Relaxed structures from a DFT study of Cl on O's site next to N on O's site in Al2O3 (R-3c)

They can include metastable forms and reference structures, such as a clean host or a free molecule. Learned potentials proposed many of the starting structures, and made any amorphous part.

A periodic cell (Al76ClNO112, charge +2), relaxed in HSE06:
190
Lattice="4.7529 10.9763 -4.3267 7.1293 -9.6043 -4.3267 -11.8822 -1.372 -4.3267" pbc="T T T"
O -0.716 -1.489 -11.919
O 1.652 0.105 -11.905
O -0.922 1.362 -11.915
Al -0.002 -0.001 -11.084
Al -0.009 -2.744 -10.598
Al -2.385 1.352 -10.576
Al 2.369 1.371 -10.582
O -1.657 -5.378 -9.757
O -1.659 -2.863 -9.757
O 0.715 -1.258 -9.758
O -1.467 -0.009 -9.752
O 0.709 1.269 -9.763
O -3.852 -4.127 -9.736
O 0.92 -4.103 -9.734
O 3.105 -2.854 -9.725
O -4.038 -1.277 -9.727
O 5.472 -1.268 -9.702
O 3.3 -0.005 -9.735
O -4.033 1.244 -9.73
O 5.477 1.254 -9.724
O -1.644 2.84 -9.735
O 3.095 2.85 -9.739
O -3.809 4.082 -9.698
O 0.919 4.112 -9.739
O -1.626 5.37 -9.712
Al 2.359 -1.372 -8.978
Al -4.731 -5.514 -8.888
Al -0.01 -5.486 -8.926
Al -2.384 -1.382 -8.904
Al 7.147 -1.371 -8.903
Al -4.751 2.724 -8.872
Al -0.001 2.749 -8.9
Al 4.729 2.736 -8.892
Al -2.351 6.859 -8.873
Al -0.047 0.031 -8.461
Al -4.753 -8.243 -8.42
Al -2.394 -4.121 -8.433
Al 2.357 -4.104 -8.407
Al -4.759 -0.002 -8.399
Al 4.748 0.002 -8.404
Al 9.515 -0.01 -8.416
Al -2.375 4.113 -8.39
Al 2.377 4.127 -8.424
Al -4.736 8.228 -8.384
O 1.623 -0.002 -7.664
O -0.923 -9.604 -7.567
O -3.109 -8.352 -7.583
O -5.469 -6.751 -7.579
O -0.743 -6.759 -7.584
O -3.289 -5.502 -7.582
O 1.443 -5.485 -7.568
O -0.75 -4.238 -7.609
O -3.101 -2.631 -7.579
O 1.617 -2.587 -7.567
O 6.458 -2.639 -7.585
O -5.664 -1.382 -7.568
O -0.942 -1.36 -7.611
O 8.592 -1.374 -7.574
O -3.112 -0.107 -7.572
O -5.483 1.482 -7.564
O -0.741 1.497 -7.58
O 4.014 1.483 -7.571
O 8.774 1.464 -7.57
O -3.303 2.746 -7.553
O 6.195 2.684 -7.554
O 1.442 2.779 -7.582
O -5.479 4.01 -7.565
O -0.731 4.014 -7.562
O 4.023 3.997 -7.569
O 8.789 3.97 -7.56
O -7.84 5.596 -7.595
O -3.099 5.603 -7.559
O 1.663 5.608 -7.573
O -5.666 6.858 -7.579
O -0.914 6.866 -7.554
O -3.094 8.12 -7.555
O -5.403 -4.233 -7.528
O 3.975 -4.164 -7.48
O 3.787 -1.388 -7.51
O 6.387 -0.143 -7.547
O 6.396 5.448 -7.499
Al 9.516 -2.75 -6.75
Al -0.064 -2.748 -6.796
Al 4.878 -2.723 -6.828
Al -7.086 -6.911 -6.701
Al -2.397 -6.878 -6.741
Al 2.36 -6.877 -6.742
Al -4.718 -2.725 -6.698
Al 7.132 1.335 -6.709
Al -7.133 1.371 -6.733
Al -2.386 1.378 -6.728
Al 2.373 1.47 -6.742
Al -4.75 5.488 -6.728
Al 0.011 5.494 -6.736
Al 4.728 5.474 -6.698
Al -2.375 9.61 -6.725
Al 2.18 -1.13 -6.435
Al -0.064 -5.535 -6.311
Al -2.39 -1.343 -6.264
Al -9.507 2.738 -6.259
Al -0.021 2.761 -6.257
Al 2.38 6.875 -6.255
Al 2.372 -9.621 -6.248
Al -4.732 -5.49 -6.226
Al 4.742 -5.485 -6.234
Al -7.093 -1.362 -6.227
Al 7.148 -1.375 -6.242
Al -4.755 2.749 -6.235
Al 4.763 2.736 -6.236
Al 7.242 6.828 -6.199
Al -2.369 6.86 -6.243
O 0.622 -4.058 -5.453
O 0.615 -1.411 -5.506
O 5.533 6.782 -5.482
O 3.109 -8.153 -5.399
O 0.919 -6.859 -5.397
O 5.667 -6.856 -5.408
O 3.095 -5.665 -5.397
O -1.669 -5.612 -5.421
O 7.848 -5.601 -5.422
O -8.758 -3.996 -5.395
O -4.016 -4.002 -5.394
O 5.405 -3.965 -5.372
O -6.188 -2.744 -5.389
O -1.489 -2.743 -5.439
O -8.758 -1.472 -5.388
O -4.021 -1.474 -5.402
O 5.4 -1.54 -5.398
O -6.395 0.118 -5.403
O -1.671 0.133 -5.413
O 3.071 0.133 -5.429
O -8.586 1.369 -5.415
O -3.841 1.384 -5.394
O 0.914 1.395 -5.424
O 5.665 1.353 -5.398
O -6.406 2.636 -5.409
O -1.655 2.643 -5.401
O 3.104 2.65 -5.412
O -4.027 4.244 -5.384
O 0.728 4.234 -5.411
O 5.475 4.222 -5.383
O -1.464 5.495 -5.382
O 3.313 5.506 -5.41
O 0.734 6.749 -5.418
O 3.117 8.346 -5.419
O 0.925 9.599 -5.407
Cl 2.803 -2.581 -4.86
Al 4.779 -8.254 -4.57
Al -2.385 -4.128 -4.571
Al -9.507 0.007 -4.566
Al -4.75 0.006 -4.559
Al -0.032 0.05 -4.573
Al 4.74 0.001 -4.556
Al -2.377 4.112 -4.567
Al 2.381 4.129 -4.569
Al 4.77 8.229 -4.59
Al 2.051 -4.559 -4.542
Al -0.104 -2.695 -4.168
Al 2.409 -7.03 -4.055
Al -4.744 -2.74 -4.07
Al -7.134 1.366 -4.091
Al -2.395 1.385 -4.084
Al 2.368 1.392 -4.09
Al 0.021 5.471 -4.109
Al 4.762 5.473 -4.071
Al 4.882 -2.799 -3.905
N 1.747 -2.775 -3.471
O -0.894 -4.106 -3.265
O -0.737 -1.241 -3.264
O 1.46 0.017 -3.255
O -0.737 1.275 -3.251
O 4.021 1.254 -3.251
O 1.639 2.866 -3.252
O 1.655 5.377 -3.258
O 3.882 -4.173 -3.163
O -3.09 -2.85 -3.246
O -5.478 -1.262 -3.233
O 4.081 -1.256 -3.177
O -3.303 0.008 -3.239
O -5.491 1.256 -3.237
O -3.115 2.881 -3.237
O -0.944 4.145 -3.229
O 3.828 4.112 -3.247
Al -2.378 -1.363 -2.403
Al -0.008 2.753 -2.408
Al 2.41 -1.289 -2.33
Al 0.001 0.007 -1.936
O 0.939 -1.38 -1.117
O -1.64 -0.119 -1.091
O 0.726 1.483 -1.089

A periodic cell (Al76ClNO112, charge +1, net moment 1 μB), relaxed in HSE06:
190
Lattice="4.7529 10.9763 -4.3267 7.1293 -9.6043 -4.3267 -11.8822 -1.372 -4.3267" pbc="T T T"
O -0.739 -1.49 -11.916
O 1.608 0.167 -11.934
O -0.931 1.384 -11.917
Al -0.038 -0.008 -11.087
Al 2.194 1.614 -10.742
Al -0.034 -2.775 -10.604
Al -2.379 1.392 -10.581
O 0.661 1.307 -9.789
O 3.081 2.88 -9.762
O -1.659 -5.38 -9.741
O -3.834 -4.118 -9.739
O 0.912 -4.134 -9.735
O -1.664 -2.865 -9.742
O 3.081 -2.899 -9.702
O -4.017 -1.258 -9.724
O 0.655 -1.309 -9.744
O 5.476 -1.247 -9.711
O -1.474 0.003 -9.747
Cl 3.096 0.001 -9.66
O 5.473 1.234 -9.744
O -4.02 1.267 -9.731
O -1.664 2.873 -9.737
O -3.838 4.125 -9.724
O 0.914 4.131 -9.746
O -1.657 5.387 -9.726
Al -4.757 -5.481 -8.899
Al -0.021 -5.495 -8.895
Al -2.381 -1.38 -8.893
Al 7.158 -1.396 -8.897
Al -4.753 2.749 -8.89
Al 4.744 2.73 -8.899
Al -0.026 2.775 -8.888
Al -2.378 6.867 -8.886
Al 2.128 -1.679 -8.745
Al -4.793 -8.205 -8.453
Al 2.393 -4.244 -8.397
Al -2.378 -4.105 -8.423
Al -4.744 0.005 -8.402
Al -0.065 0.028 -8.449
Al 9.501 -0.003 -8.423
Al -2.391 4.13 -8.406
Al 2.369 4.121 -8.415
Al -4.765 8.247 -8.416
Al 4.865 -0.049 -8.265
O -3.13 -8.233 -7.65
O -0.944 -9.586 -7.584
O -5.494 -6.736 -7.577
O -0.736 -6.745 -7.578
O -3.312 -5.455 -7.58
O 1.445 -5.542 -7.562
O 4.032 -4.258 -7.56
O -5.486 -4.221 -7.566
O -0.736 -4.239 -7.568
O -3.103 -2.63 -7.574
O 6.41 -2.636 -7.572
O -5.666 -1.368 -7.563
O -0.924 -1.38 -7.575
O 8.594 -1.382 -7.579
O -3.097 -0.107 -7.57
O -5.478 1.485 -7.568
O -0.749 1.505 -7.583
O 4.046 1.46 -7.55
O 8.784 1.485 -7.573
O 6.211 2.728 -7.571
O -3.303 2.752 -7.568
O 1.451 2.752 -7.578
O -5.485 4.004 -7.569
O -0.736 4.017 -7.573
O 4.022 3.989 -7.581
O 8.771 4.006 -7.569
O -7.863 5.595 -7.578
O -3.113 5.618 -7.555
O 1.646 5.602 -7.577
O -5.677 6.87 -7.567
O -0.928 6.875 -7.562
O -3.107 8.153 -7.552
O 1.628 -2.804 -7.498
O 3.847 -1.422 -7.522
N 1.599 -0.148 -7.535
O 6.465 -0.117 -7.534
Al -2.269 9.636 -6.834
Al -7.139 -6.856 -6.725
Al 2.38 -6.888 -6.718
Al -2.375 -6.764 -6.742
Al -0.026 -2.766 -6.698
Al 4.775 -2.782 -6.709
Al 9.497 -2.755 -6.738
Al -4.746 -2.741 -6.734
Al -7.128 1.379 -6.734
Al -2.381 1.38 -6.729
Al 2.375 1.396 -6.692
Al 7.158 1.388 -6.704
Al -4.767 5.484 -6.728
Al -0.003 5.494 -6.732
Al 4.752 5.478 -6.733
Al -4.774 -5.477 -6.252
Al -2.372 -1.365 -6.253
Al -9.514 2.748 -6.262
Al -4.756 2.735 -6.252
Al -0.001 2.746 -6.253
Al 2.382 6.853 -6.255
Al 2.402 -9.602 -6.244
Al 0.012 -5.498 -6.242
Al 4.745 -5.503 -6.249
Al -7.119 -1.371 -6.247
Al 2.446 -1.369 -6.177
Al 7.145 -1.375 -6.234
Al 4.766 2.741 -6.244
Al -2.386 6.864 -6.227
Al 7.127 6.864 -6.238
O 3.104 -8.129 -5.402
O 0.916 -6.88 -5.403
O 5.665 -6.865 -5.416
O -1.648 -5.587 -5.412
O 3.097 -5.611 -5.404
O 7.839 -5.586 -5.433
O -8.78 -3.996 -5.394
O -4.023 -4.003 -5.409
O 0.716 -4.022 -5.379
O 5.479 -4.014 -5.407
O 3.309 -2.764 -5.376
O -6.205 -2.739 -5.397
O -1.451 -2.739 -5.404
O -8.774 -1.484 -5.411
O -4.016 -1.485 -5.416
O 0.75 -1.481 -5.422
O 5.493 -1.488 -5.396
O -6.398 0.11 -5.397
O -1.64 0.112 -5.412
O 3.133 0.12 -5.363
O -8.584 1.379 -5.426
O -3.828 1.37 -5.41
O 0.925 1.378 -5.401
O 5.688 1.372 -5.399
O -6.404 2.629 -5.407
O -1.645 2.629 -5.41
O 3.112 2.633 -5.407
O -4.021 4.201 -5.4
O 0.726 4.227 -5.413
O 5.483 4.226 -5.41
O -1.459 5.491 -5.404
O 3.299 5.482 -5.416
O 0.732 6.741 -5.416
O 5.478 6.748 -5.406
O 3.104 8.341 -5.419
O 0.921 9.597 -5.409
Al 4.751 -8.239 -4.567
Al -2.372 -4.112 -4.565
Al 2.374 -4.132 -4.551
Al -9.506 0.005 -4.646
Al -4.736 0.001 -4.577
Al 0.007 -0.001 -4.571
Al -2.358 4.102 -4.566
Al 2.378 4.116 -4.574
Al 4.75 8.233 -4.581
Al 4.778 0 -4.545
Al 2.37 -6.867 -4.078
Al -4.732 -2.762 -4.105
Al 0.005 -2.755 -4.07
Al 4.75 -2.747 -4.069
Al -7.126 1.382 -4.095
Al -2.369 1.366 -4.087
Al 2.391 1.369 -4.069
Al 0.001 5.48 -4.09
Al 4.752 5.486 -4.091
O -3.097 -2.859 -3.25
O -5.427 -1.264 -3.268
O -0.719 -1.264 -3.251
O -0.724 1.256 -3.252
O 1.653 2.856 -3.251
O -0.921 4.108 -3.255
O 3.832 4.118 -3.251
O 1.648 5.373 -3.255
O 1.647 -5.384 -3.238
O -0.922 -4.123 -3.242
O 3.827 -4.118 -3.232
O 1.65 -2.857 -3.236
O 4.034 -1.261 -3.231
O -3.286 -0.001 -3.244
O 1.461 -0.002 -3.242
O -5.482 1.241 -3.238
O 4.036 1.264 -3.23
O -3.105 2.84 -3.241
Al -2.367 -1.378 -2.411
Al 2.381 -1.374 -2.402
Al 0.001 2.744 -2.425
Al -0.003 0.001 -1.932
O 0.921 -1.366 -1.081
O -1.65 -0.115 -1.088
O 0.722 1.496 -1.105

A periodic cell (Al76ClNO112), relaxed in HSE06:
190
Lattice="4.7529 10.9763 -4.3267 7.1293 -9.6043 -4.3267 -11.8822 -1.372 -4.3267" pbc="T T T"
O -0.728 -1.469 -11.903
O 1.643 0.113 -11.9
O -0.94 1.38 -11.873
Al -0.005 0.001 -11.054
Al 0 -2.74 -10.58
Al -2.38 1.375 -10.555
Al 2.381 1.371 -10.575
O -1.635 -5.308 -9.677
O -3.83 -4.106 -9.723
O 0.927 -4.112 -9.734
O 3.111 -2.861 -9.741
O -1.648 -2.833 -9.735
O -4.019 -1.262 -9.736
O 0.728 -1.26 -9.741
O 5.484 -1.266 -9.743
O -1.454 0.004 -9.728
O 3.298 -0.008 -9.747
O -4.021 1.257 -9.727
O 0.729 1.261 -9.733
O 5.478 1.252 -9.746
O -1.648 2.858 -9.722
O 3.103 2.857 -9.736
O -3.827 4.117 -9.725
O 0.92 4.119 -9.733
O -1.65 5.378 -9.724
Al -4.752 -5.483 -8.889
Al 0.022 -5.482 -8.878
Al -2.373 -1.367 -8.893
Al 2.38 -1.377 -8.916
Al 7.131 -1.379 -8.9
Al -4.755 2.744 -8.89
Al 0.002 2.747 -8.891
Al 4.75 2.735 -8.902
Al -2.377 6.86 -8.89
Al -2.373 -4.101 -8.399
Al 2.375 -4.118 -8.419
Al -4.736 0.007 -8.41
Al 0.001 -0.002 -8.416
Al 4.762 -0.015 -8.43
Al 9.507 0 -8.417
Al -2.371 4.116 -8.399
Al 2.382 4.127 -8.42
Al -4.756 8.233 -8.411
Al -4.752 -8.22 -8.335
O -0.928 -9.609 -7.571
O -0.729 -6.743 -7.567
O -3.3 -5.484 -7.564
O 1.455 -5.483 -7.564
O -5.483 -4.232 -7.569
O -0.723 -4.218 -7.556
O 4.01 -4.22 -7.565
O -3.102 -2.627 -7.566
O 1.645 -2.638 -7.581
O 6.402 -2.635 -7.578
O -5.652 -1.385 -7.582
O -0.918 -1.368 -7.571
O 3.838 -1.394 -7.598
O 8.584 -1.362 -7.575
O -3.095 -0.11 -7.569
O 1.661 -0.124 -7.597
O 6.402 -0.119 -7.575
O -5.457 1.478 -7.57
O -0.719 1.483 -7.568
O 4.037 1.47 -7.607
O 8.773 1.477 -7.565
O -3.283 2.743 -7.562
O 1.456 2.747 -7.588
O 6.207 2.733 -7.576
O -5.445 4.011 -7.567
O -0.719 4.002 -7.56
O 4.026 4.004 -7.576
O -7.856 5.635 -7.571
O -3.094 5.601 -7.564
O 1.646 5.609 -7.587
O -5.669 6.866 -7.568
O -0.918 6.859 -7.569
O -3.105 8.119 -7.578
O -3.109 -8.345 -7.547
O -5.493 -6.744 -7.544
O 8.751 3.999 -7.545
Al -7.154 1.397 -6.793
Al 2.389 1.373 -6.814
Al -7.143 -6.863 -6.712
Al -2.373 -6.854 -6.726
Al 2.352 -6.875 -6.729
Al -4.751 -2.75 -6.728
Al -0.006 -2.742 -6.729
Al 4.764 -2.738 -6.736
Al 9.507 -2.719 -6.734
Al -2.369 1.376 -6.729
Al 7.129 1.364 -6.729
Al -4.744 5.492 -6.73
Al 0.012 5.488 -6.725
Al 4.755 5.5 -6.724
Al -2.382 9.602 -6.742
Al 2.365 -9.61 -6.257
Al -7.135 -1.373 -6.255
Al -2.383 -1.37 -6.252
Al 2.378 -1.417 -6.288
Al 7.144 -1.377 -6.258
Al 4.771 2.741 -6.259
Al 2.371 6.893 -6.278
Al -4.758 -5.488 -6.243
Al -0.003 -5.483 -6.246
Al 4.666 -5.436 -6.238
Al -4.76 2.742 -6.246
Al 0.021 2.736 -6.247
Al -9.401 2.856 -6.186
Al -2.366 6.852 -6.249
Al 7.126 6.852 -6.238
O 3.188 0.023 -5.484
O 0.943 1.299 -5.455
O 3.11 2.571 -5.472
O 3.316 5.556 -5.482
O 3.083 -8.125 -5.402
O 0.909 -6.864 -5.409
O -1.651 -5.596 -5.41
O 3.065 -5.596 -5.398
O 7.83 -5.608 -5.377
O -8.778 -4.007 -5.407
O -4.028 -4 -5.41
O 0.723 -4.002 -5.406
O 5.47 -4.005 -5.399
O 3.298 -2.76 -5.412
O -6.213 -2.745 -5.412
O -1.46 -2.735 -5.412
O -8.796 -1.48 -5.42
O -4.032 -1.482 -5.412
O 0.732 -1.494 -5.42
O 5.504 -1.509 -5.417
O -6.414 0.111 -5.429
O -1.655 0.109 -5.405
O -8.609 1.369 -5.365
O -3.831 1.371 -5.405
O 5.69 1.362 -5.417
O -6.391 2.635 -5.383
O -1.629 2.624 -5.39
O -4.019 4.225 -5.399
O 0.77 4.228 -5.409
O 5.499 4.23 -5.435
O -1.444 5.476 -5.397
O 0.732 6.752 -5.418
O 5.493 6.753 -5.397
O 3.102 8.359 -5.415
O 0.913 9.603 -5.413
O 5.556 -6.824 -5.33
Al 2.52 4.2 -4.656
Al -2.375 -4.11 -4.576
Al 2.359 -4.113 -4.553
Al -9.528 0 -4.559
Al -4.775 -0.002 -4.577
Al -0.018 -0.022 -4.573
Al 4.838 -0.043 -4.575
Al -2.378 4.108 -4.561
Al 4.751 8.225 -4.565
Al 4.707 -8.249 -4.526
Al 2.503 1.105 -4.258
Al 2.358 -6.859 -4.077
Al 4.749 -2.766 -4.083
Al -4.758 -2.743 -4.09
Al -0.001 -2.746 -4.091
Al -7.144 1.371 -4.108
Al -2.409 1.361 -4.09
Al 0.009 5.478 -4.073
Al 4.766 5.477 -4.029
O -0.92 -4.103 -3.265
O -3.108 -2.846 -3.252
O -5.491 -1.265 -3.255
O 1.459 -0.059 -3.281
O 4.045 1.198 -3.283
Cl 1.536 2.707 -3.251
N 3.792 4.127 -3.256
O 1.643 -5.373 -3.243
O 3.826 -4.125 -3.238
O 1.646 -2.865 -3.244
O -0.736 -1.264 -3.246
O 4.032 -1.283 -3.249
O -3.318 -0.006 -3.246
O -0.795 1.232 -3.204
O -5.495 1.251 -3.248
O -3.124 2.854 -3.235
O -0.969 4.115 -3.211
O 1.612 5.417 -3.217
Al -2.391 -1.363 -2.404
Al 2.38 -1.397 -2.397
Al -0.303 2.716 -2.23
Al -0.018 -0.026 -1.913
O 0.917 -1.378 -1.083
O -1.669 -0.106 -1.071
O 0.648 1.468 -1.032

A periodic cell (Al76ClNO112, charge +2), relaxed in DD-r2SCAN (32.2% exact exchange):
190
Lattice="4.7188 10.8976 -4.2966 7.0782 -9.5354 -4.2966 -11.797 -1.3622 -4.2966" pbc="T T T"
O -0.71 -1.476 -11.835
O 1.641 0.106 -11.82
O -0.913 1.354 -11.83
Al -0.001 0.001 -11.004
Al -0.008 -2.723 -10.524
Al -2.366 1.344 -10.501
Al 2.354 1.363 -10.508
O -1.644 -5.338 -9.688
O -3.823 -4.096 -9.667
O 0.913 -4.072 -9.665
O -1.646 -2.84 -9.688
O 3.085 -2.831 -9.656
O -4.007 -1.266 -9.658
O 0.712 -1.248 -9.689
O -1.456 -0.007 -9.683
O 3.276 -0.003 -9.665
O -4.002 1.238 -9.661
O 5.44 1.248 -9.655
O 0.706 1.262 -9.693
O -1.63 2.82 -9.665
O 3.075 2.831 -9.67
O 0.913 4.084 -9.67
O 5.435 -1.258 -9.633
O -3.781 4.054 -9.628
O -1.613 5.334 -9.643
Al -0.01 -5.445 -8.862
Al 2.343 -1.36 -8.912
Al -4.696 -5.472 -8.825
Al -2.366 -1.37 -8.84
Al 7.097 -1.359 -8.838
Al -4.716 2.706 -8.808
Al 0.001 2.731 -8.835
Al 4.697 2.718 -8.828
Al -2.333 6.811 -8.808
Al -4.718 -8.182 -8.361
Al -2.376 -4.09 -8.374
Al -0.046 0.033 -8.401
Al 9.448 -0.008 -8.357
Al 2.361 4.099 -8.365
Al 2.341 -4.072 -8.348
Al -4.723 0 -8.34
Al 4.715 0.004 -8.344
Al -2.357 4.085 -8.331
Al -4.701 8.171 -8.325
O -0.744 -4.205 -7.555
O -0.933 -1.348 -7.557
O 1.612 0 -7.609
O -0.914 -9.534 -7.513
O -3.086 -8.29 -7.528
O -5.429 -6.702 -7.524
O -0.737 -6.709 -7.53
O -3.263 -5.461 -7.528
O 1.434 -5.443 -7.513
O -5.363 -4.2 -7.475
O -3.078 -2.611 -7.525
O 1.605 -2.567 -7.514
O 6.413 -2.619 -7.531
O -5.62 -1.37 -7.514
O 3.761 -1.376 -7.456
O 8.533 -1.362 -7.52
O -3.089 -0.103 -7.518
O 6.342 -0.139 -7.493
O -5.443 1.472 -7.51
O -0.735 1.487 -7.525
O 3.986 1.474 -7.517
O 8.712 1.455 -7.516
O -3.277 2.728 -7.498
O 6.152 2.667 -7.501
O 1.433 2.761 -7.528
O 8.727 3.944 -7.506
O -5.439 3.983 -7.511
O -0.725 3.987 -7.508
O 3.995 3.971 -7.515
O -7.783 5.557 -7.54
O -3.076 5.564 -7.505
O 1.651 5.568 -7.519
O -5.623 6.81 -7.525
O -0.905 6.818 -7.5
O -3.071 8.064 -7.501
O 3.947 -4.132 -7.427
O 6.351 5.411 -7.447
Al 4.845 -2.702 -6.778
Al -7.034 -6.86 -6.652
Al -2.378 -6.827 -6.692
Al 2.345 -6.826 -6.692
Al -0.064 -2.727 -6.747
Al 9.449 -2.728 -6.701
Al 7.081 1.328 -6.661
Al -7.08 1.363 -6.684
Al -2.367 1.37 -6.678
Al 2.357 1.461 -6.693
Al -4.715 5.451 -6.679
Al 0.012 5.457 -6.686
Al -2.356 9.543 -6.676
Al -4.683 -2.704 -6.65
Al 4.695 5.436 -6.649
Al 2.166 -1.121 -6.389
Al -0.063 -5.494 -6.267
Al 2.356 -9.55 -6.204
Al -4.696 -5.449 -6.182
Al 4.709 -5.445 -6.189
Al -7.041 -1.35 -6.183
Al 7.097 -1.363 -6.197
Al -2.372 -1.331 -6.22
Al -9.438 2.72 -6.215
Al -4.72 2.731 -6.191
Al -0.019 2.743 -6.212
Al 4.73 2.718 -6.192
Al -2.351 6.812 -6.199
Al 2.364 6.827 -6.211
Al 7.191 6.779 -6.154
O 0.611 -1.399 -5.466
O 3.088 -8.093 -5.36
O 0.912 -6.807 -5.357
O 5.627 -6.805 -5.368
O -1.656 -5.569 -5.382
O 3.074 -5.622 -5.357
O 7.793 -5.558 -5.383
O -8.694 -3.967 -5.357
O -3.987 -3.972 -5.355
O 0.617 -4.027 -5.415
O -6.144 -2.723 -5.35
O -1.479 -2.721 -5.4
O -3.991 -1.462 -5.363
O 5.365 -1.525 -5.36
O -6.348 0.118 -5.364
O -1.657 0.133 -5.374
O 3.051 0.134 -5.39
O 5.625 1.345 -5.359
O -8.524 1.361 -5.376
O -3.813 1.376 -5.354
O 0.908 1.387 -5.385
O -6.359 2.619 -5.37
O -1.641 2.626 -5.361
O 3.083 2.634 -5.373
O 0.724 4.205 -5.371
O 3.29 5.468 -5.371
O 0.731 6.703 -5.378
O 5.494 6.735 -5.441
O 3.096 8.287 -5.38
O 0.919 9.532 -5.368
O 5.369 -3.935 -5.333
O -8.694 -1.458 -5.349
O -3.997 4.214 -5.345
O 5.438 4.193 -5.345
O -1.453 5.458 -5.343
Cl 2.785 -2.562 -4.83
Al 4.736 8.172 -4.555
Al 4.746 -8.193 -4.536
Al 2.036 -4.524 -4.51
Al -2.368 -4.097 -4.537
Al -9.438 0.009 -4.531
Al -4.715 0.008 -4.525
Al 4.708 0.004 -4.522
Al -0.031 0.052 -4.539
Al -2.359 4.085 -4.532
Al 2.365 4.101 -4.535
Al -0.106 -2.673 -4.139
Al -7.082 1.358 -4.062
Al -2.377 1.377 -4.054
Al 2.353 1.384 -4.061
Al 0.022 5.434 -4.08
Al 2.393 -6.976 -4.026
Al -4.709 -2.719 -4.041
Al 4.729 5.436 -4.043
Al 4.849 -2.776 -3.877
N 1.736 -2.754 -3.448
O -0.886 -4.075 -3.241
O -3.067 -2.828 -3.222
O -5.438 -1.252 -3.209
O -0.731 -1.231 -3.24
O 4.054 -1.245 -3.153
O -3.277 0.01 -3.215
O 1.452 0.018 -3.232
O -5.45 1.25 -3.213
O 3.994 1.248 -3.227
O -0.731 1.268 -3.226
O 1.628 2.846 -3.228
O -3.091 2.861 -3.213
O -0.935 4.118 -3.204
O 3.803 4.085 -3.223
O 1.644 5.341 -3.234
O 3.858 -4.141 -3.137
Al -2.36 -1.351 -2.384
Al -0.006 2.735 -2.388
Al 2.395 -1.277 -2.311
Al 0.002 0.009 -1.921
O 0.933 -1.368 -1.108
O -1.626 -0.115 -1.082
O 0.723 1.473 -1.08
